{"compound": "HfSiO4 glass", "system": "reaction Si-O + HCl → Si-Cl + H-O of one molecule with one Si-O bond, one typical bond, r(Si–O) = 1.65 Å, CN(attacked Si) = 4 O, CN(leaving O) = 1 Si + 2 Hf, θ at O = 125°, 137° relative to the bond", "method": "r²SCAN on r²SCAN+rVV10 geometries", "remark": "barely checked against measurements; a learned potential made the glass; probably about 0.2 eV too low, to judge by coupled cluster on molecules; the search is unsure in glasses with a metal; the highest of 2 saddles; leaves out any barrier to the bond's final parting", "transition-state energy relative to the gas-phase molecule and pristine glass [eV]": 3.05, "energy barrier relative to the most stable pre-reaction complex at the bond [eV]": 1.71}
{"compound": "IrO(chd) adsorbed on Ir(100)", "system": "chd: 1,3-cyclohexadiene", "method": "rev-vdW-DF2", "shortest bond from adsorbate Ir to surface Ir [Å]": 2.52, "shortest interfacial C–Ir bond, adsorbate C to surface Ir [Å]": 2.16, "shortest interfacial O–Ir bond, adsorbate O to surface Ir [Å]": 1.97, "longest Ir-C bond length in the adsorbate [Å]": 2.17, "longest C–C bond in the adsorbed species [Å]": 1.53, "Ir-O bond length of the adsorbed species [Å]": 1.88}
{"compound": "Bi_3/1T-SnS2 (monolayer)", "system": "no reaction with the surface", "method": "r²SCAN+rVV10", "remark": "this method missed its lab check", "flat-lying to heaped or upright conversion energy [eV]": 1.04}
{"compound": "ferroelectric orthorhombic HfO2", "system": "Si_Hf, charge 0, C1 symmetry, atom: the defect's Si, with 6 O as neighbours", "method": "r2SCAN", "highest local vibrational mode (LVM) frequency with only this atom allowed to move [1/cm]": 484, "middle principal Einstein frequency of the atom with the rest of the lattice held fixed [1/cm]": 443, "Einstein wavenumber along the softest principal axis (all other atoms fixed) [1/cm]": 398, "highest local vibrational mode (LVM) frequency with only this atom allowed to move (96-site supercell, single-k-point sampling) [1/cm]": 499}
{"compound": "amorphous gallium-zinc oxide (1:1 Ga:Zn)", "system": "Ga atom (bonded to 4 O at 1.78 to 1.92 Å), undefected host, quenched structure no. 6", "method": "LAK on r²SCAN geometries", "remark": "such values missed their lab check; a learned potential made the glass", "⁷¹Ga quadrupolar coupling constant C_Q [MHz]": 28.0}
{"compound": "exchange reaction NbH3Cl2(g) + AlH3(g) → NbH4Cl(g) + AlH2Cl(g)", "method": "collision-limit rate theory on ωB97M-V//ωB97X-D3(BJ)", "remark": "not checked against measurements; no saddle was found, and the real rate may be far lower; the pair may be trapped as a complex", "upper-bound log₁₀[k_∞(100 °C)/(cm³ molec⁻¹ s⁻¹)]": -14.5, "upper-bound log₁₀[k_∞(200 °C)/(cm³ molec⁻¹ s⁻¹)]": -13.1, "upper-bound log₁₀[k_∞(300 °C)/(cm³ molec⁻¹ s⁻¹)]": -12.2, "upper-bound log₁₀[k_∞(400 °C)/(cm³ molec⁻¹ s⁻¹)]": -11.5}
{"compound": "the reaction Ru(hfac)2(CO)2* → Ru(CF3C(O)CC(CF3)O)(hfac)(CO)2* + H* on Ru(0001) precovered with 12.6 Si per nm²", "system": "1.59 nm² cell, hfac: hexafluoroacetylacetonate", "method": "rev-vdW-DF2", "remark": "this method missed its lab check on clean surfaces' barriers; the layer has a lower arrangement that the search missed; the layer rearranges into a lower form than its reference; the search may have missed a lower arrangement of the layer", "E_TS relative to the gas-phase reactant [eV]": -0.59}
{"compound": "1st TS of Al-N scission in AlN wet etching (etchant HF, water solvent, cluster model Al(OH)2(H2O)-NH2)", "system": "3 further explicit waters, etchant at 1 mol/L, a path on which the metal first binds the new group; at this point: Al-F forms and H transfer", "method": "ωB97M-V/SMD//B3LYP-D4", "Wiberg index of the scissile Al–N bond to the leaving group": 0.37, "intrinsic atomic orbital partial charge on the central aluminum atom [e]": 1.52, "IAO partial charge of the leaving nitrogen atom [e]": -0.82, "Al-F Wiberg bond order (forming bond)": 0.14}
{"compound": "perovskite-type SrZrO3 in which lanthanum replaces 1 of the strontium atoms and nitrogen replaces 1 of the oxygen atoms in 8 formula units", "system": "unstressed, most stable arrangement identified, Pm space group, pseudo-cubic notation with a ≤ b ≤ c", "method": "LDA", "remark": "not checked against measurements; includes local shifts around the defects", "mean Zr polar displacement along the a axis [Å]": 0.000, "mean Zr polar displacement ⟨u_b⟩ [Å]": 0.005, "average polar displacement of Zr along c [Å]": 0.000}
{"compound": "InAs", "space_group": "F-43m, no. 216", "system": "under uniaxial strain perpendicular to (100), in-plane lattice parameters fixed", "method": "r2SCAN", "min. phonon freq. (30% tensile strain, small-supercell q-points, excl. Γ acoustic modes, imaginary if < 0) [THz]": 1.23}
{"compound": "amorphous Ni50Zr50 with one Ni atom replaced by V", "system": "average over sites", "method": "RPBE on r²SCAN geometries", "remark": "the same calculation in r2SCAN missed its lab check; a learned potential made the glass; only 1 site gave a value; sites were chosen for an easy hop of the host's atom", "difference in vacancy-mediated diffusion activation energy from Ni self-diffusion, taken as barrier difference less vacancy binding energy [eV]": 0.06}
{"compound": "fluorinated w-ZnO(10-10) (11.9 F/nm²)", "system": "ligand transfer F* + Zn(C2H5)2 → C2H5* + ZnF(C2H5), which hands C2H5 to a top Zn atom (originally bonded to 4 F and 1 O), 1.34 nm^2 surface supercell", "method": "HSE06-D3(BJ)//r²SCAN+rVV10", "remark": "r2SCAN+rVV10 missed its lab check on barriers; a more strongly bound state lies off this path; its electronic state is in doubt; other bonds change too; the saddle may be that of another motion; the surface is metastable, as it has a lower form", "effective barrier including desorption, defined as the largest rise from any state to a later state [eV]": 0.90}
{"compound": "AlRu", "space_group": "Pm-3m, no. 221", "system": "zirconium impurity atoms dissolved, Δμ_i ≤ 0 and vacancy E_f ≥ 0 as the only bounds on the rich limits, no limits from other compounds", "method": "RPBE on r²SCAN geometries", "remark": "the same calculation in r2SCAN missed its lab check; this route is in doubt", "equilibrium activation energy for diffusion by the Ru vacancy mechanism, relative to its most stable site (Ru-rich limit) [eV]": 5.32, "activation energy for Al-vacancy-mediated diffusion at equilibrium under Ru-rich conditions, referenced to the most stable site [eV]": 5.15, "activation energy for Ru-vacancy-mediated diffusion at equilibrium under Al-rich conditions, referenced to the most stable site [eV]": 2.34, "equilibrium activation energy for diffusion by the Al vacancy mechanism, relative to its most stable site (Al-rich limit) [eV]": 7.25}
{"compound": "parallel bilayer of boron phosphide sliding from Ab Bc to Ab Ca stacking", "system": "stacking notation starts at the bottom, capitals mark anions", "method": "r²SCAN+rVV10", "remark": "not checked against measurements", "change in the electrostatic potential step (top vacuum minus bottom vacuum) [mV]": -271.3, "switchable out-of-plane polarization P_2D (half the absolute change in dipole per area) [pC/m]": 1.201, "interlayer binding energy [meV Å⁻²]": 16.21, "E_barrier for interlayer sliding [meV per unit cell]": 8.21, "sliding energy barrier per unit area [meV Å⁻²]": 0.926, "maximum interlayer shear stress [MPa]": 250}
{"compound": "cyclo[CH2CH2CH2CH2CHCH] adsorbed on Si/Ti-terminated Ti5Si3(0001)", "method": "optB88-vdW//rev-vdW-DF2", "remark": "the same calculation in rev-vdW-DF2 missed its lab check; the program warned about an electronic state", "energy of adsorption (negative = exothermic) [eV]": -1.77, "formation energy w.r.t. CH4(g) + H2(g) [eV]": 3.44}
{"compound": "diamond cubic Si", "system": "Au_Si–B_Si pair, spin magnetic moments of 2 and 3 μB in charge states 0 and -1, respectively", "method": "r2SCAN", "remark": "the spin is unsure; the pair isn't bound at some charges; such barriers missed their lab check, and real ones can be far lower", "E_b,n (classical, CC diagram, q = 0 before capture) [eV]": 0.30, "Marcus barrier for conduction-band electron capture by the 0 charge state [eV]": 0.42, "Marcus barrier for hole capture in charge state -1 [eV]": 0.60}
{"compound": "(101)-oriented alpha-cristobalite SiO2 with 4.9 Q3 Si-OH surface sites per nm²", "system": "band of the O-H stretch of weakly hydrogen-bonded OH bonded to Si (one mode per cell) at the reacting site after the step Hf-O-H* + SiMe3(NMe2) → Hf-O-SiMe3* + HNMe2 (earlier: HfCl4 binds at O-H and loses Cl as HCl, then H2O replaces the grafted group's Cl with OH, releasing HCl (three times)), supercell cross-section 1.6 nm²", "method": "r²SCAN+rVV10", "remark": "such values missed their lab check in r2SCAN+rVV10; the product may have lower forms; rough for a hydrogen-bonded group", "anharmonic frequency (Morse estimate) [1/cm]": 3564}
{"compound": "Co(0001) surface carrying 6.3 adsorbed chlorine atoms per nm², with no termination before adsorption", "system": "removal of one surface atom as CoCl2(g), 0.63 nm^2 surface supercell", "method": "r²SCAN+rVV10", "remark": "not checked against measurements; an upper bound", "ΔE_removal at the most favorable site found, with any ligands drawn from the surface [eV]": 5.63}
{"compound": "Si2N2O", "space_group": "Cmc21, no. 36", "system": "N_O–V_O pair, global-minimum configuration found for each charge state", "method": "DD-r²SCAN", "remark": "not checked against measurements", "V_rel (q = 0) [Å³]": -5.8}
{"compound": "amorphous gallium-zinc oxide (1:2 Ga:Zn)", "system": "O atom (neighbours Zn at 1.88 Å (which has 4 O), Zn at 1.89 Å (3 O), Zn at 1.91 Å (4 O); 3.21 Å from the defect) at an O vacancy (charge 0; the missing O was bonded to 1 Ga and 3 Zn; nearest metals Zn at 1.6 Å, Zn at 1.7 Å, Ga at 1.8 Å, Zn at 2.3 Å and Zn at 3.5 Å), 1 eV broadening applied, energy calibrant: measured ZnO peak", "method": "LAK with a full core hole on r²SCAN geometries", "remark": "not checked against measurements; a learned potential made the glass", "σ_peak (O K-edge absorption, 1st of 4 peaks) [Mb]": 1.02, "O K-edge absorption cross section at the 2nd of 4 peaks [Mb]": 0.76, "σ_abs at the 3rd of 4 O K-edge peaks [Mb]": 0.56, "oxygen K-edge X-ray absorption cross section at peak 4 of 4 [Mb]": 0.51}
{"compound": "amorphous InGaZnO4 cooled from the melt at 3 K/ps", "system": "Ga atom (with a share of the trapped electrons; neighbours O at 1.83, 1.84 and 1.93 Å; nearest metal Ga at 2.35 Å; 1.66 Å from the defect) at an O vacancy holding one H (charge -1; as H on metal; the missing O was bonded to 3 Ga; nearest metals Ga at 1.7 Å, Ga at 2.0 Å, Ga at 2.2 Å, Ga at 3.0 Å and Zn at 3.3 Å)", "method": "HSE06 ΔSCF on r²SCAN geometries", "remark": "not checked against measurements; a learned potential made the glass; metals trap two of the electrons, and in HSE06 such forms are almost never as stable as charge +1; without the cell's charged background, about 0.2 eV higher per unit of positive charge", "core-electron binding energy shift ΔCEBE of Ga 2p from the Ga mean in the defect-free film [eV]": -0.47}
{"compound": "zinc-blende GaSb", "space_group": "F-43m, no. 216", "system": "Cu_i, charge state +1, free-carrier scattering neglected, defect concentration 1 × 10²⁰ cm⁻³, T = 300 K, RTA", "method": "PBEsol (partly with r²SCAN force constants) + T-matrix and Boltzmann transport", "remark": "the same calculation in r2SCAN missed its lab check on dopants that give free carriers; the defect's scattering is probably a little low; the host's gap nearly or wholly closes in this functional", "50% accumulation frequency of the lattice thermal conductivity [THz]": 0.96, "phonon MFP at 50% thermal conductivity accumulation [nm]": 430}
{"compound": "amorphous oxide with a metal composition of In:Ga:Zn = 1:1:4", "system": "O atom (bonded to 1 Ga and 3 Zn; 2.78 Å from the defect) at an O vacancy holding one H (charge -1; as H on metal; the missing O was bonded to 2 Ga and 2 Zn; nearest metals Zn at 1.3 Å, Ga at 1.9 Å, Ga at 2.4 Å, Zn at 2.5 Å and Zn at 2.9 Å)", "method": "HSE06 on r²SCAN geometries", "remark": "such values missed their lab check; a learned potential made the glass; metals trap two of the electrons, and in HSE06 such forms are almost never as stable as charge +1", "oxygen-17 quadrupolar coupling C_Q [MHz]": 2.06}
{"compound": "amorphous oxide with a metal composition of In:Ga:Zn = 1:1:2", "system": "Ga atom (bonded to 4 O; 2.92 Å from the defect) at interstitial H (charge +1; as a hydroxyl; nearest metals Ga at 2.5 Å, In at 2.6 Å, In at 2.7 Å, Ga at 2.9 Å and Zn at 3.0 Å)", "method": "r2SCAN", "remark": "such values missed their lab check; a learned potential made the glass; the sign means little, as η is near 1", "⁷¹Ga quadrupolar coupling constant C_Q [MHz]": -11.3, "electric field gradient asymmetry parameter": 1}
{"compound": "CCHNH2* → CCHNH* + H* on Co/Si-terminated CoSi2(110)", "method": "RPBE//rev-vdW-DF2", "intrinsic activation energy of the surface step, from the adsorbed reactant [eV]": 1.28}
{"compound": "gaseous tBuCl", "system": "name: tert-butyl chloride", "method": "binary-encounter-Bethe (BEB) theory on G0W0 levels//ωB97X-D3(BJ)", "remark": "not checked against measurements", "Maxwellian EII rate coefficient at kT_e = 2 eV [m³/s]": 2.4e-16, "Maxwellian EII rate coefficient at kT_e = 3 eV [m³/s]": 2.4e-15, "Maxwellian EII rate coefficient at kT_e = 5 eV [m³/s]": 1.8e-14, "Maxwellian EII rate coefficient at kT_e = 10 eV [m³/s]": 1e-13}
{"compound": "wurtzite Al0.75Sc0.25N(0001) capacitor with short-circuited V(110) electrodes", "system": "8 cation planes thick, ordered alloy with zigzag chains of the rarer cation, bcc V strained to fit the film, single domain, at the interface that the polarization points away from", "method": "r²SCAN+rVV10", "remark": "not checked against measurements; the electrode is strained by up to 5.3%; an interface reacted", "surface density of contacts between the film's N and the electrode's V [per nm²]": 34.8, "shortest contact distance between film N and electrode V atoms [Å]": 1.85, "average N(film)–V(electrode) bond length [Å]": 2.08, "surface density of contacts between the film's Al and the electrode's V [per nm²]": 25.1, "shortest contact distance between film Al and electrode V atoms [Å]": 2.48, "average Al(film)–V(electrode) bond length [Å]": 2.82}
{"compound": "formation of [Ca(C2H4O7P2)(H2O)5]²⁻ and 4 H2O from aqueous [Ca(H2O)9]²⁺ and C2H4O7P2⁴⁻", "system": "ligand, in any protonation state: 1-hydroxyethane-1,1-diphosphonate", "method": "ωB97M-V/SMD//B3LYP-D4 with no outer waters", "remark": "this method missed its lab check; the method's mean absolute error on like measurements is 9.3 log units", "log10 of the stability constant at 25 °C": 23.9, "standard free energy of reaction (ΔG°_r, 25 °C) [kJ/mol]": -136.2}
{"compound": "reaction Ta(HN(CH3)2)(N(CH3)2)4(NH)* → Ta(N(CH3)2)4(NH)* + HN(CH3)2* on N-terminated ε-TaN(10-11)", "method": "r²SCAN+rVV10//rev-vdW-DF2", "remark": "the same calculation in rev-vdW-DF2 missed its lab check", "intrinsic activation energy of the surface step, from the adsorbed reactant [eV]": 0.22}
{"compound": "4H-SiC", "space_group": "P63mc", "system": "Cl on C's site next to vanadium (V, which isn't a vacancy) on Si's site, 4H polytype, charge 0, spin 1, on the quasi-cubic site of C and the quasi-cubic site of Si, about Cs symmetry, nucleus: V with 4 C at 1.98 to 2.46 Å and 1 Cl at 2.35 Å, part of the defect and with the most spin", "method": "PBEsol on HSE06 geometries", "remark": "transition-metal guests' couplings missed their lab check; the orbital term is left out, and may be large", "isotropic part of the ⁵¹V A tensor [MHz]": -94.2, "⁵¹V anisotropic hyperfine coupling constant b (A_∥ = A_iso + 2b) [MHz]": 35.1}
{"compound": "atomic F adsorbed on Al/Ir-terminated IrAl(110) precovered with 11.7 F per nm²", "system": "cell cross-section 1.02 nm^2", "method": "rev-vdW-DF2", "remark": "this method missed its lab check on clean surfaces; the surface itself rearranges; the layer rearranges into a lower form than its reference; an adsorbed state may be short-lived; the layer has a lower arrangement that the search missed; may include a further rebuilding of the surface", "energy of adsorption (negative = exothermic) [eV]": -4.49, "E_ads − E_ads(clean surface), positive if weaker [eV]": 0.04}
{"compound": "gaseous Mo(C4H6)(CO)4", "system": "name: (butadiene)tetracarbonylmolybdenum", "method": "binary-encounter-Bethe (BEB) theory on G0W0 levels//ωB97X-D3(BJ)", "remark": "not checked against measurements", "peak total electron-impact ionisation cross-section [Å²]": 28.7, "electron energy at the peak of the ionisation cross section [eV]": 80}